DFT results

r²SCAN predicts that orthorhombic Tb6RhCd5(013) (Immm, orthorhombic) has a surface energy of 1.10 J/m2.
r²SCAN gives GaPtTh (P-62m, #189) an energy of formation of -1.14 eV/atom.
r2SCAN+U gives olivine NiMgSiO$_4$ a free path beyond which half of the heat is carried at 300 K by the Boltzmann equation in r2SCAN+U of 38.8 nm and a share of the heat-carrying phonons' scattering that is by four-phonon collisions at 300 K by the Boltzmann equation in r2SCAN+U of 4.0 %.
r²SCAN predicts that a (103) slab of Mn$_2$CaGe$_2$ (I4/mmm, #139) has a work function of 4.01 eV.